Simulation summary

* a-InGaZnO4 (6.9 OH/nm²), band of the wag of SiH2 bonded to N and O (one mode per cell) at the reacting site before the step O-H* + O-SiH2(NHtBu)* → (O)2SiH2* + tBuNH2 (earlier: SiH2(NHtBu)2 binds at O-H and loses NHtBu as tBuNH2), cell area 1.2 nm²: rev-vdW-DF2 (remark: such values missed their lab check in r2SCAN+rVV10; one small patch, and a learned potential made the glass) harmonic vibrational wavenumber ν̃ 883 cm^-1
* wurtzite ZnS with 33.3% Cd on the cation sublattice, zero pressure, one Zn32Cd16S48 SQS, single-domain state: r²SCAN+rVV10 frozen-ion piezoelectric constant e33 -0.70 C/m², internal-strain term of e33 1.03 C/m², clamped-ion component C33 of the elastic tensor 167 GPa
* aqueous conversion of [Pd(C2H6NO)(H2O)2]⁺ (square planar, singlet, ligand bound by 1 alcohol O and 1 amine N) to [Pd(C2H7NO)(OH)(H2O)]⁺ (square planar, singlet, ligand bound by 1 alcohol OH and 1 amine N, protonated at coordinated alcohol O), balanced by liquid water; ligand, in any protonation state: ethanolamine: ωB97M-V/SMD//B3LYP-D4 with 12 explicit outer waters and a learned potential's vibrations (remark: not checked against measurements; unsure by about 10 kJ/mol) standard free energy change ΔG° at 25 °C 7.0 kJ/mol
* a-InZnO (In:Zn = 1:2), O atom (bonded to 3 In and 1 Zn; 3.49 Å from the defect) at interstitial H (charge -1; as a hydroxyl; nearest metals Zn at 2.2 Å, Zn at 2.2 Å, Zn at 2.6 Å, In at 2.7 Å and In at 2.9 Å): LAK on r²SCAN geometries (remark: such values missed their lab check; a learned potential made the glass; it may ionize in a larger cell; metals trap two of the electrons, and in HSE06 such forms are almost never as stable as charge +1) ¹⁷O quadrupole coupling constant (C_Q) 2.65 MHz
* substitutional Si on the C site near the interface of SiO2 on the polar faces of 4H-SiC, model 3, C-terminated (000-1) 4H-SiC/SiO2 interface 2, site 0.5 Å from it on the 4H-SiC side, bonded to 4 Si: HISS (remark: one site in one model; shallow levels aren't counted; includes a wider rearrangement of the stack) most stable defect charge state at the valence-band edge of 4H-SiC 2 e, lowest-formation-energy charge state at the 4H-SiC conduction band minimum 0.00 e
* gas-phase ion-pair formation e⁻ + W(C2Me2)(CO)5 → W(CO)5⁻ + MeC≡CMe⁺ + e⁻, C2Me2: 2-butyne: B2GP-PLYP-D3(BJ)//ωB97X-D3(BJ) (remark: not checked against measurements) thermochemical threshold at 0 K 8.64 eV
* reaction Rh(acac)(cod)* → Rh(cod)* + acac* on Rh(211) precovered with 5.6 Al per nm², 1.78 nm² cell, acac: acetylacetonate, cod: 1,5-cyclooctadiene: harmonic transition-state theory on rev-vdW-DF2 (remark: this method missed its lab check on clean surfaces' barriers; no saddle was found on the path; may be too fast, as any rise to the separated fragments isn't counted) log10 of the reaction probability per gas-surface collision at 300 °C 0.0
* reaction of adsorbed Ni(C2H5)Cl with adsorbed H to form adsorbed NiCl and adsorbed C2H6 on the Al-terminated (100) facet of NiAl: optB88-vdW//rev-vdW-DF2 (remark: the same calculation in rev-vdW-DF2 missed its lab check) activation energy relative to the separately adsorbed reactants 1.09 eV
* oxidation of Ge(SiH3)2(OH)-SiH3 (cluster model of SiGe) at the Ge-Si bond by CH₃CO₃H in the presence of HF in water, concerted oxidation pathway, 3 extra explicit waters, 1 mol L⁻¹ pre-associated etchant: r²SCAN-D4/SMD//B3LYP-D4 (remark: this method missed its lab check; ωB97M-V's barriers for Ge and SiGe are far above those from measured etch rates) ΔG‡(25 °C, largest rise from reactants or any earlier minimum, incl. off-path) 46.9 kJ/mol, log10 of the pseudo-first-order Eyring rate constant per bond in s⁻¹ at 25 °C and 1 mol/L preassociated etchant 4.6
* IrAl (space group Pm-3m), bound I–vacancy pair, with the vacancy on the Ir site,: DFT (r2SCAN) (remark: not checked against measurements; the real crystal is probably full of vacancies, unlike this ideal one; the small cell strains the interstitial, raising its energy) log₁₀ c_v for 50% I trapping at 100 °C (c_v in vacancies per host atom) -85.5, log₁₀ c_v for 50% I trapping at 400 °C (c_v in vacancies per host atom) -47.3, log₁₀ c_v for 50% I trapping at 800 °C (c_v in vacancies per host atom) -29.6
* the aqueous conversion of [Pb(C2H3O2)(OH)(H2O)] (pyramidal, with the ion at the apex, singlet, ligand bound by 2 carboxyl O) to [Pb(C2H3O2)(OH)(H2O)2] (square pyramidal, singlet, ligand bound by 2 carboxyl O), balanced by liquid water; ligand, in any protonation state: acetate: ωB97M-V/SMD//B3LYP-D4 with 12 explicit outer waters and a learned potential's vibrations (remark: not checked against measurements; unsure by about 10 kJ/mol) standard free energy change ΔG° at 25 °C 7.0 kJ/mol
* ZrO2:(Al,Cl) in the polar Pca2₁ phase, 6.25% cation-site Al and 3.12% anion-site Cl, at zero stress, single quasirandom Zr30Al2O62Cl2 supercell without domain walls, tensor axes: 1 long axis, 3 along P (P = 0 in fluorite): DFT (PBEsol) (remark: not checked against measurements) piezoelectric stress constant e33 -1.94 C/m², piezoelectric stress constant e31 -2.48 C/m², piezoelectric stress constant e32 -2.32 C/m², piezoelectric stress constant e15 -0.42 C/m², piezoelectric stress constant e24 0.62 C/m²
* aminated monoclinic-phase HfO2(001) whose surface holds 3.8 bridging NH2 and 3.8 bridging OH per nm², etch step *Hf + *OH + HF(g) + NH3(g) → *Hf-F + H2O(g) + NH3(g) (HF turning OH into H2O, with NH3 as the proton's relay), 1.06 nm² surface cell: r²SCAN+rVV10 (remark: not checked against measurements; a higher saddle may lie on the way; other bonds change too; the barrier may be largely the molecule's release from another site; the path doesn't form the gaseous product; the surface is metastable, as it has a lower form) E_a,overall (largest rise from any state to a later one, incl. desorption) 1.58 eV
* Ti at the [1-10]-tilt Σ3 (112) coherent twin boundary in body-centered cubic W, replacing W, 1.36 solute atoms per nm²: DFT (r2SCAN) (remark: the solute's site lies off the boundary plane) shortest Ti-W contact 2.76 Å, titanium solute charge by Bader partitioning 1.30 e, increase in normal expansion over the pure, solute-free grain boundary 0.00 Å
* MgCl2(10-14), reaction Mg* + 2 Cl* + 2 CH3SH(g) → Mg vacancy + Mg(SCH3)2(g) + 2 HCl(g) at a top Mg atom (originally bonded to 5 Cl), 1.56 nm² cell: rev-vdW-DF2//r²SCAN+rVV10 (remark: r2SCAN+rVV10 missed its lab check on which materials etch) overall reaction energy per atom removed 4.77 eV
* interstitial H near the interface of pseudomorphic In0.5Ga0.5As on InP(001), 3.1 Å into the In0.5Ga0.5As from interface 1, bonded to 1 As at charge +1, bonded to 1 Ga at charge -1: TASK (remark: one site in one model; the same calculation in HSE06 missed its lab check) E(+1/-1) − E_V, with E_V of In0.5Ga0.5As 0.67 eV